Calculated properties

compound, space group, case, functional, shear force per unit deformed area at 21% shear strain [GPa], shear force per unit deformed area at 22.8% shear strain [GPa], shear force per unit deformed area at 24.5% shear strain [GPa]
molybdenum phosphide, P-6m2, "WC-type structure, in shear on (10-10) along [-12-10], other stresses relaxed", DFT (r2SCAN), 17.2, 17.1, 16.4